DFT results

zirconium niobium iron phosphide ZrNbFe₂P₂ in Pmn2₁
functional: r²SCAN
volume: 13.2 Å³ per atom

intermetallic Y₂Rh₄In₃ in P-3m1
functional: r²SCAN
remark: doubtful: it includes the strain energy of another functional's geometry
energy of formation: -0.70 eV per atom

C₅H₄N₂O₂ in P2₁/m, 1 GPa
functional: HISS
remark: doubtful
hole mass (harmonic mean over directions): 6.572 m_e

lanthanum zirconate in Fd-3m, (111) plane strained biaxially by +2.4%
functional: GGA-PBEsol
mean electron mass: 0.97 electron masses

TaRuCoGa in F-43m, -2% biaxial strain in the (111) plane
functional: LDA (VWN)
density of states within about 0.2 eV of the Fermi level: 0.751 states/eV per atom
mean Fermi velocity: 2.431 10⁵ m/s
spin polarisation near the Fermi level: 19.26 %
largest spin moment on one atom: 0.501 μB

ordered Sn₀.₇₅Ge₀.₂₅O₂ in Pmmm, (010) plane strained biaxially by +1%
functional: GGA-PBEsol
computed band gap: 0.54 eV

ordered Ta₀.₅Nb₀.₅Co₂Al in P4/mmm
functional: GGA-PBEsol
net moment: 0.49 μB per atom

C13H17F2N5O2Pt in P-1
functional: rVV10
remark: doubtful
hole mass (harmonic mean over directions): 0.934 m_e

intermetallic Fe₅CoNi in R3m
functional: MEAM (force field)
volume: 11.6 Å³ per atom

intermetallic Co₂Cu in P-3m1
functional: LDA
density of states within about 0.2 eV of the Fermi level: 0.874 states/eV per atom
mean Fermi velocity: 3.266 10⁵ m/s
spin polarisation near the Fermi level: -60.41 %
largest spin moment on one atom: 1.548 μB

MnAu2Ag6 in P-1, -1% uniaxial strain along [100]
functional: GGA-PBEsol
computed band gap: 0.00 eV

B2Al2P3Sb in Cm
functional: GGA-PBEsol
bulk modulus: 102 GPa

WHf₂S₂Se₄ in Cm
functional: LDA
computed band gap: 0.00 eV

calcium metatantalate in P4/mmm
functional: HSE06+BSE
binding energy of the lowest direct exciton: 0.443 eV
energy of the lowest bright exciton: 3.771 eV
refractive index at 589 nm with excitons: 2.272

intermetallic Sc₄AgCu₂Zn in R-3m
functional: r²SCAN
elastic constant C33: 160.5 GPa
elastic constant C44: 37.19 GPa
Poisson's ratio (Hill average): 0.302
longitudinal speed of sound in a polycrystal: 5.138 km/s
transverse speed of sound in a polycrystal: 2.737 km/s
elastic Debye temperature: 346.7 K

V2AlB2 in Cmmm
functional: GGA-PBEsol
density: 4.967 g/cm³
mean distance to the nearest neighbour: 2.052 Å
lattice constant a: 2.979 Å
lattice constant b: 11.10 Å
lattice constant c: 3.042 Å
mean distance from the V site to its 6 nearest neighbours: 2.227 Å

intermetallic WRu₄NiAl₂ in R-3m, (10-10) plane strained biaxially by +2.4%, remaining dimensions unchanged
functional: HSEsol
density of states within about 0.2 eV of the Fermi level: 0.477 states/eV per atom

Ba₃As₂S₈ in P-3m1
functional: HLE16
mean electron mass: 0.55 electron masses

intermetallic FePdPt₂Ni₄ in P-4m2
functional: N12
density of states within about 0.4 eV of the Fermi level: 1.250 states/eV per atom
spin polarisation near the Fermi level: -43.27 %
largest spin moment on one atom: 2.822 μB

intermetallic TiNi₃ in Fm-3m
functional: r²SCAN
remark: doubtful: two programs disagree under PBEsol
refractive index at 589 nm: 3.787
extinction coefficient at 589 nm: 3.099
extinction coefficient at 193 nm: 1.842

gold silver silicide Au₄Ag₄Si in I4/mmm
functional: GGA-PBEsol
energy of formation: 0.00 eV per atom

tin ditelluride in I4/mcm
functional: r2SCAN-L
energy of formation: -0.10 eV per atom

C₄O₆ in P2₁/c
functional: CAM-B3LYP
computed band gap: 8.09 eV

NiLaBaSbO₆ in Cm, 2 GPa
functional: HSE
computed band gap: 4.07 eV